First-principles data

Formula & Case & Functional & Rh 3d5/2 core-level binding energy (CLBE, Fermi-level reference, aligned to one measured peak) [eV] & Rh 3d5/2 core-level shift with respect to the substrate line [eV] & Rh 3d5/2 initial-state shift vs. the substrate line [eV] & Rh 3d5/2 final-state shift vs. the substrate line [eV] \\
\hline
bare Rh(111) & surface Rh atom (bonded to 9 Rh, and to O of the adsorbate; 0.1 Å above the adsorbate-free surface's top heavy atom; one of 3 alike) beside intact adsorbed O2, coverage 1.01 per nm² & r²SCAN ΔSCF on r²SCAN+rVV10 geometries & 307.04 & -0.18 & -0.27 & 0.09 \\